Task: estimate the r2SCAN+rVV10 result for orthorhombic Bi₂IrO₆ (#61) (remark: the magnetic order is undecided).
Answer: maximum magnetic moment on an individual atom 0.81 Bohr magnetons, J_s 0.12 T, magnitude of the spin polarization at the Fermi level 28 % and energy advantage of parallel spin alignment over the best alternative arrangement -6.6 meV per magnetic atom

Q: What does DFT-r2SCAN give for rhombohedral YNbF₆ (#146)?
A: The formation energy per atom is -3.67 eV/atom.

Task: estimate the DFT-r2SCAN result for a (112)-oriented surface of monoclinic V₈MoGe (#10).
Answer: surface energy σ 2.43 J m-2

Task: estimate the r2SCAN+rVV10 result for cubic Cd₄SnAs₄ (#215).
Answer: volume per atom 26.7 Å3/atom

Q: What does r2SCAN+rVV10 give for RhAs4 (P21/m)?
A: The volumetric mass density is 6.88 g/cc, the E_compound − E_competing phases is 67 meV atom⁻¹, the energy of cohesion is 3.94 eV/atom and the density of states at the Fermi energy is 0.09 per eV per atom.

Q: What does DFT-r2SCAN give for cubic ScIrZnGa (#216)?
A: The B_0 is 158 GPa.

Q: What does r2SCAN+rVV10 give for SrGaS3 (Pbca)?
A: The volume per atom is 23.1 Å3/atom.

Task: estimate the DFT-r2SCAN result for SrGe2 (P-3m1).
Answer: formation energy per atom -0.57 eV/atom